Simulation summary

Crystal; Space group; System; Method; Remark; Formation energy [eV]
Ti2Pt2Pd; P4/mbm, #127; neutral H interstitial defect (H_i), 30-atom supercell, referenced to the pure elements; GGA-PBEsol; -; -0.12
Pt2Pd8Sn; P-1, #2; neutral vacant Pt site (Va_Pt), 33-atom supercell, referenced to the pure elements; PET-MAD-S 1.6 (machine-learned potential); -; 1.45
ordered ZnS0.375Te0.625; Pm, #6; neutral vacant S site (Va_S) (site 3 of 3), 32-atom supercell, referenced to the pure elements; r2SCAN+SOC; doubtful: it includes the strain energy of another functional's geometry; 3.95
SrMg9Y2; R-3m; neutral Mg-on-Y antisite, 48-atom cell, from the pure elements; GGA-PBEsol; -; 0.31
LaGaSe2; Pmn21, #31; neutral H interstitial defect (H_i), 32-atom supercell, referenced to the pure elements; GGA-PBEsol; -; 0.94
Hg3Zn2Se2Te3; Cm, #8; neutral vacant Te site (Va_Te) (site 3 of 3), 30-atom supercell, referenced to the pure elements; r²SCAN; -; 1.39
ScZrRuAg; P4mm, #99; neutral Sc-on-Zr antisite defect (Sc_Zr), 32-atom supercell, referenced to the pure elements; HSE; doubtful: it includes the strain energy of another functional's geometry; -0.59
Y2Ir3AuSi4; C222, #21; neutral Si-on-Au antisite defect (Si_Au), 40-atom supercell, referenced to the pure elements; r²SCAN; -; 0.33